AuNZr3 (space group No. 221) by r2SCAN => states at Fermi level with spin-orbit coupling 0.59 per eV per atom